First-principles data

r2SCAN+rVV10 predicts that thallium calcium actinium selenide (TlCa$_2$AcSe$_4$) (space group P2/m) has a calculated E$_g$^dir (with SOC) of 1.56 eV.

r2SCAN gives beta-La$_2$WO$_6$ a calculated E$_g$^dir (with SOC) of 3.67 eV.